Simulation summary

At the HSE06 level, ZnBeSiO$_4$ (space group No. 146) shows a computed band gap of 6.13 eV.
At the HSE06 level, LiIn$_2$Al$_2$As$_3$Te$_2$ (space group No. 119) shows a computed band gap of 1.73 eV.
At the r2SCAN level, barium ruthenium trioxide (space group No. 63) shows a computed band gap of 0.38 eV.
At the r2SCAN level, BaPd$_3$Si (space group No. 74) shows a computed band gap of 0.00 eV.
According to HSE06, K$_2$MgSiS$_4$ (space group No. 5) has a computed band gap of 4.36 eV.
According to DD-RSH-CAM with spin-orbit coupling, Na$_3$AgSn$_2$S$_6$ (space group No. 12) has a computed band gap of 2.38 eV.
At the HSE06 level, AgZn$_2$GaO$_4$ (space group No. 121) shows a computed band gap of 1.63 eV.
According to HSE06, AgGeBr3·H2O (space group Cc) has a computed band gap of 4.43 eV.